DFT results

Cp adsorbed on Ir(111) precovered with 3.9 N per nm², 1.03 nm² cell by RPBE//rev-vdW-DF2 (remark: the same calculation in rev-vdW-DF2 missed its lab check on clean surfaces) → reaction energy of formation from gaseous CH4 and gaseous H2 6.16 eV, ΔE_ads relative to the clean surface (positive = weaker adsorption) 0.54 eV
interstitial H in the HfO2/Ge(001) interface region, 1.4 Å into the amorphous HfO2 from interface 2, the lower (001) face of Ge against HfO2, bonded to 1 O at charge +1, bonded to 2 Hf at charge -1, Fermi level at the VBM of Ge, against H2 molecules by DFT-HSE06 (remark: one site in one model; includes a wider rearrangement of the stack; its depth differs with its charge; not checked against measurements) → ΔEf, charge state -1 2.78 eV
CHNC_ads on platinum (111) by optB88-vdW//rev-vdW-DF2 (remark: the same calculation in rev-vdW-DF2 missed its lab check) → ΔE_form with CH4, NH3 and H2 gases as the energy reference 3.63 eV
Zr(C2H5)I3/D0_23-ZrAl3(110) (Al-terminated) by optB88-vdW//rev-vdW-DF2 (remark: the same calculation in rev-vdW-DF2 missed its lab check) → formation energy ΔEf with respect to solid zirconium and gaseous CH4, HI and H2 -5.29 eV
Rh(MeCp) adsorbed on Rh(100) by RPBE//rev-vdW-DF2 (remark: the same calculation in rev-vdW-DF2 missed its lab check; a ligand is bound by another atom than usual; an adsorbate's ring lies on the surface, and has nearly left its metal) → formation energy referenced to solid Rh and gas-phase CH4 and H2 6.87 eV
Al(iPr-amd)(C2H5) adsorbed on Al-terminated Ni2Al3(10-11), iPr-amd: N,N'-diisopropylacetamidinate by r2SCAN+rVV10//rev-vdW-DF2 (remark: the same calculation in rev-vdW-DF2 missed its lab check) → formation energy ΔEf with respect to solid aluminum and gaseous CH4, NH3 and H2 5.93 eV
N_O point defect close to the interface of amorphous Al2O3 on amorphous InGaZn4O7, 0.8 Å into the amorphous Al2O3 from interface 1, at a site bonded to 2 Al + 1 Zn, Fermi level at the VBM of amorphous InGaZn4O7, against N2 molecules and O2 molecules by HISS (remark: one site in one model; not checked against measurements) → ΔEf, charge state +1 4.25 eV, ΔEf, charge state 0 4.95 eV, ΔEf, charge state -1 7.86 eV
CHCC adsorbed on RuAl(110) exposing both Al and Ru atoms by optB88-vdW//rev-vdW-DF2 (remark: the same calculation in rev-vdW-DF2 missed its lab check) → reaction energy of formation from gaseous CH4 and gaseous H2 4.03 eV
atomic Ir adsorbed on Si-terminated IrSi(011) (axes b < a < c) precovered with 15.3 Si per nm², 1.57 nm² cell by rev-vdW-DF2 (remark: this method missed its lab check on clean surfaces; the surface itself rearranges; an adsorbed state may be short-lived; the layer is metastable) → formation energy referenced to solid Ir -1.06 eV, ΔE_ads relative to the clean surface (positive = weaker adsorption) -2.26 eV
CH3CH2CH2C/MoSi2(110) (tetragonal phase, Mo/Si-terminated) by r2SCAN+rVV10//rev-vdW-DF2 (remark: the same calculation in rev-vdW-DF2 missed its lab check) → reaction energy of formation from gaseous CH4 and gaseous H2 2.09 eV
NH2 adsorbed on Al-terminated NiAl(100) by optB88-vdW//rev-vdW-DF2 (remark: the same calculation in rev-vdW-DF2 missed its lab check) → reaction energy of formation from gaseous NH3 and gaseous H2 -1.84 eV
Cl-precovered Ru(0001) (6.9 Cl per nm²) with adsorbed BH2, 1.02 nm² cell by optB88-vdW//rev-vdW-DF2 (remark: the same calculation in rev-vdW-DF2 missed its lab check on clean surfaces) → reaction energy of formation from gaseous BH3 and gaseous H2 -1.41 eV, ΔE_ads relative to the clean surface (positive = weaker adsorption) 0.69 eV
N(CH3)2/RhAl(110) adsorption system (Al/Rh-terminated, 15.8 Al/nm² preadsorbed), 1.01 nm² cell by optB88-vdW//rev-vdW-DF2 (remark: the same calculation in rev-vdW-DF2 missed its lab check on clean surfaces; the surface itself rearranges) → ΔE_form with CH4, NH3 and H2 gases as the energy reference 0.58 eV, ΔE_ads relative to the clean surface (positive = weaker adsorption) -0.70 eV
one Cl atom replacing one O atom in amorphous In-Ga-Zn oxide (In:Ga:Zn atomic ratio 1:1:2), at an O site originally bonded to Zn at 1.98 Å, In at 2.11 Å, Zn at 2.13 Å, In at 2.21 Å, Fermi level at the conduction band minimum, against ½Cl2 and ½O2 by DD-PBE0 (remark: a learned potential made the glass; not checked against measurements; one site in one model; includes a lasting rearrangement of the glass) → ΔEf (charge +1) 2.22 eV
SiF on the Si-terminated ZrSi2(021) surface (axes c < a < b) by optB88-vdW//rev-vdW-DF2 (remark: the same calculation in rev-vdW-DF2 missed its lab check) → ΔE_form with HF, SiH4 and H2 gases as the energy reference -1.85 eV
H_i near the SiO2/Si(001) interface in model 2, 7.0 Å into the Si from interface 2, bonded to 2 Si at charge +1, bonded to 1 Si at charge -1, Fermi level at the VBM of Si, against H2 molecules by HISS (remark: one site in one model; its depth differs with its charge; not checked against measurements) → ΔEf, charge state -1 2.75 eV
SiH2CH3* on Ni/Si-terminated NiSi(111) precovered with 6.9 Cl*/nm², 1.16 nm² cell by rev-vdW-DF2 (remark: this method missed its lab check on clean surfaces) → ΔE_form with CH4, SiH4 and H2 gases as the energy reference -0.40 eV, ΔE_ads relative to the clean surface (positive = weaker adsorption) 0.33 eV
an O vacancy near the interface of amorphous Al2O3 on ZnO(11-20), 2.3 Å into the amorphous Al2O3 from interface 2, at a site bonded to 3 Al, Fermi level at the VBM of ZnO, against O2 molecules by DFT-HSE06 (remark: one site in one model; not converged with the cell's size; not checked against measurements) → ΔEf, charge state +1 3.03 eV, ΔEf, charge state 0 5.68 eV
SiBr2N(CH3)2(ads) on the mixed Si–Ti termination of C54-TiSi2(131) (unit cell edges a < b < c) by rev-vdW-DF2 (remark: this method missed its lab check; a bond is so stretched that an adsorbate may be little more than its pieces; some starts fell apart, so it may be short-lived) → formation energy referenced to gas-phase CH4, NH3, SiH4, HBr and H2 -2.63 eV
AlH(Me-amd) adsorbed on Al/Cu-terminated η2-CuAl(001) (axes b < c < a), Me-amd: N,N'-dimethylacetamidinate by RPBE//rev-vdW-DF2 (remark: the same calculation in rev-vdW-DF2 missed its lab check) → formation energy ΔEf with respect to solid aluminum and gaseous CH4, NH3 and H2 4.07 eV
O interstitial defect near the Al2SiO5–GaN(0001) interface, 0.0 Å into the amorphous Al2SiO5 from interface 2, the N face, (000-1), of GaN against Al2SiO5, bonded to 1 Al + 3 Ga at charge +2, bonded to 1 Ga + 2 Si at charge -2, Fermi level at the VBM of GaN, against O2 molecules by DFT-r2SCAN (remark: one site in one model; its depth differs with its charge; not checked against measurements) → ΔEf, charge state +1 -0.01 eV
interstitial-type O defect near the boundary of non-crystalline Al2O3 on non-crystalline In3GaZn2O8, 5.0 Å into the amorphous Al2O3 from interface 2, bonded to 2 Al + 1 O at charge 0, bonded to 3 Al at charge -2, Fermi level at the VBM of amorphous In3GaZn2O8, against O2 molecules by DFT-r2SCAN (remark: one site in one model; not checked against measurements) → ΔEf, charge state 0 0.96 eV
interstitial-type O defect near the boundary of non-crystalline Al2O3 on non-crystalline SiO2, 2.6 Å into the amorphous Al2O3 from interface 1, bonded to 1 Al + 1 Si at charge +1, bonded to 1 Al + 1 Si at charge -2, Fermi level at the VBM of amorphous Al2O3, against O2 molecules by DFT-HSE06 (remark: one site in one model; includes a wider rearrangement of the stack; the defect moves or rebonds away from this site; not converged with the cell's size; an unsure charge correction; its depth differs with its charge; not checked against measurements) → ΔEf, charge state -2 3.71 eV
SiCH3 adsorbed on Si-terminated MnP-type RhSi(011) (axes b < a < c) precovered with 13.9 F per nm², 1.58 nm² cell by r2SCAN+rVV10//rev-vdW-DF2 (remark: the same calculation in rev-vdW-DF2 missed its lab check on clean surfaces; the surface itself rearranges; the layer rearranges into a lower form than its reference; an adsorbed state may be short-lived; the search may have missed a lower arrangement of the layer; may include a further rebuilding of the surface; the layer is metastable) → ΔE_form with CH4, SiH4 and H2 gases as the energy reference -0.51 eV, ΔE_ads relative to the clean surface (positive = weaker adsorption) 0.00 eV
SiOCH(CH3)2 adsorbed on Si/Ti-terminated Ti5Si3(0001) by rev-vdW-DF2 (remark: this method missed its lab check; the program warned about an electronic state) → E_f (vs. CH4(g), H2O(g), SiH4(g), H2(g)) 0.12 eV
C occupying one Si site near the interface between (1-100)-oriented 4H-SiC and its SiO2 overlayer, 5.6 Å into the 4H-SiC from interface 2, at a site bonded to 4 C, Fermi level at the VBM of 4H-SiC, against graphite and Si by DFT-HSE06 (remark: one site in one model; not checked against measurements) → ΔEf, charge state 0 3.86 eV
oxygen vacancy (V_O) close to the interface between amorphous ZrO2 and amorphous SiO2, 1.4 Å into the amorphous SiO2 from interface 2, at a site bonded to 2 Si + 1 Zr, Fermi level at the VBM of amorphous ZrO2, against O2 molecules by DFT-HSE06 (remark: one site in one model; not converged with the cell's size; not checked against measurements) → ΔEf, charge state -1 10.78 eV
O interstitial in amorphous Ga-Zn-O (Ga:Zn = 1:1), mean over sites, Fermi level at the conduction band minimum, against ½O2 by DD-PBE0 (remark: a learned potential made the glass; not checked against measurements, and a related check on crystals missed) → ΔEf (charge 0) 0.99 eV, ΔEf (charge -2) -2.93 eV
SiHI2 adsorbed on Co/Si-terminated CoSi(100) precovered with 1.9 (EtCp) per nm², 1.56 nm² cell by optB88-vdW//rev-vdW-DF2 (remark: the same calculation in rev-vdW-DF2 missed its lab check on clean surfaces) → ΔE_form with HI, SiH4 and H2 gases as the energy reference -3.56 eV
vacant N site near the junction of Si2N2O with the (001) surface of Si, 0.2 Å into the Si from interface 1, at a site bonded to 3 Si, Fermi level at the VBM of Si, against N2 molecules by DFT-r2SCAN (remark: one site in one model; not checked against measurements) → ΔEf, charge state 0 3.93 eV, ΔEf, charge state -1 4.46 eV
interstitial O near the interface of HfO2/SiO2 on Si(110), 4.0 Å into the amorphous HfO2 from interface 3, the second interface of SiO2 with HfO2, bonded to 2 Hf + 1 O at charge 0, bonded to 3 Hf at charge -2, Fermi level at the VBM of Si, against O2 molecules by DFT-r2SCAN (remark: one site in one model; the defect moves or rebonds away from this site; its depth differs with its charge; not checked against measurements) → ΔEf, charge state -2 -3.08 eV
interstitial-type O defect near the boundary of non-crystalline HfO2 on non-crystalline InGaZn4O7, 0.1 Å into the amorphous HfO2 from interface 2, bonded to 1 O at charge +2, bonded to 2 Hf + 1 In at charge -2, Fermi level at the VBM of amorphous InGaZn4O7, against O2 molecules by DFT-r2SCAN (remark: one site in one model; the defect moves or rebonds away from this site; not converged with the cell's size; not checked against measurements) → ΔEf, charge state -2 2.12 eV